crystal, space group, functional, theoretical smallest valence-to-conduction band gap at the same k-point [eV]
AsKSn, P63mc, HSE06 hybrid DFT, 0.882